Simulation summary

compound	system	functional	remark	Arrhenius activation energy of molecular desorption (250 °C) [eV]	log10 of the rate constant of molecular desorption in s⁻¹ (150 °C)	log10 of the rate constant of molecular desorption in s⁻¹ (250 °C)
amorphous HfO2 with 6.7 OH per nm²	tetrakis(dimethylamido)hafnium adsorbed on a full inhibitor layer of 1-hexyne (bound by BuCCH + OH* → C6H9* + H2O; 5.0 per nm²), 1.19 nm² cell	transition-state theory on HSE06-D3(BJ)//r2SCAN+rVV10	not checked against measurements; one patch of a glass that a learned potential made; with estimated vibrations	0.66	11.2	12.7